Simulation summary

rev-vdW-DF2//r²SCAN+rVV10 run on amorphous Al2O3 with 7.2 F per nm², reaction Al(OCH3)* + 2 F* → Al vacancy + AlF2(OCH3)(g) at a top Al atom (originally bonded to 2 O and 2 F), 1.11 nm² cell (remark: not checked against measurements; one patch of a glass that a learned potential made; the surface is metastable, as it has a lower form) finished: desorption energy (E_des) of the etch product = 3.07 eV
RPBE//r²SCAN+rVV10 run on (100)-oriented HfF₄ surface, reaction HfH3* + F* → Hf vacancy + HfH3F(g) at a top Hf atom (originally bonded to 6 F), periodic surface cell, 1.52 nm² in area (remark: not checked against measurements) finished: desorption energy (E_des) of the etch product = 1.69 eV
rev-vdW-DF2//r²SCAN+rVV10 run on NiCl2(10-14), reaction Ni(CH3)2* → Ni vacancy + Ni(CH3)2(g) at a top Ni atom (originally bonded to 5 Cl), 1.44 nm² cell (remark: not checked against measurements; another spin state is close in energy; includes a rearrangement of the surface; its electronic state is in doubt) finished: desorption energy (E_des) of the etch product = 2.30 eV
HSE06-D3(BJ)//r²SCAN+rVV10 run on HfF4(100), reaction Hf(CH3CN)* + 4 F* → Hf vacancy + HfF4(CH3CN)(g) at a top Hf atom (originally bonded to 6 F), 1.52 nm² cell (remark: not checked against measurements) finished: desorption energy (E_des) of the etch product = 4.06 eV
RPBE//r²SCAN+rVV10 run on fluorinated anatase TiO2(101), with 10.3 F per nm², reaction TiCl3* + F* → Ti vacancy + TiFCl3(g) at a top Ti atom (originally bonded to 4 O and 2 F), 1.16 nm² cell (remark: not checked against measurements; a state may be metastable) finished: desorption energy (E_des) of the etch product = 0.13 eV
ωB97M-V//r²SCAN+rVV10 run on fluorine-passivated wurtzite ZnO(10-10) with 11.9 fluorine atoms per nm², reaction Zn(OiPr)* + F* → Zn vacancy + ZnF(OiPr)(g) at a top Zn atom (originally bonded to 4 F and 1 O), periodic surface cell, 1.34 nm² in area (remark: not checked against measurements; the surface is metastable, as it has a lower form) finished: desorption energy (E_des) of the etch product = 3.31 eV
HSE06-D3(BJ)//r²SCAN+rVV10 run on α-AlF₃(01-12) with one extra AlF₃ formula unit, reaction AlI3* → AlI3(g) at the added Al atom (originally bonded to 5 F), periodic surface cell, 1.92 nm² in area (remark: not checked against measurements; a state may be metastable) finished: desorption energy (E_des) of the etch product = 2.71 eV
RPBE//r²SCAN+rVV10 run on amorphous GaF3, reaction Ga(hfac)2* + F* → Ga vacancy + GaF(hfac)2(g) at a top Ga atom (originally bonded to 5 F), 1.39 nm² cell (remark: not checked against measurements; crowded by its periodic images; one site of one small amorphous model) finished: desorption energy (E_des) of the etch product = -0.21 eV